Computed values

formula & symmetry & case & functional & result \\
\hline
In4AlP4As & I-4m2 & - & r2SCAN+rVV10 & mean electron mass 0.10 electron masses \\
PbO2 & No. 87 & -1.5% uniaxial strain parallel to [110] & CHGNet 0.3.0 (machine-learned potential) & energy relative to the unstrained cell -0.592 meV/atom; uniaxial stress, positive in tension 0.162 GPa \\